Formula  System  Method  Remark  Relaxation energy (charge -3, from the geometry of charge -4) [eV]  Huang Rhys factor (charge -3, from the geometry of charge -4)  Effective phonon energy (charge -3, along the -3/-4 configuration coordinate) [meV]  Relaxation energy (charge -4, from the geometry of charge -3) [eV]  Huang Rhys factor (charge -4, from the geometry of charge -3)  Effective phonon energy (charge -4, along the -3/-4 configuration coordinate) [meV]
monoclinic HfO2  Hg incorporated on the Hf sublattice, net spin 1 μB at charge -3 and 0 μB at charge -4, in a metastable form at charge -3  HISS  one charge is never the lowest (negative U); it has rearranged away from the named sites; such values missed their lab check  1.46  88  14  1.68  82  18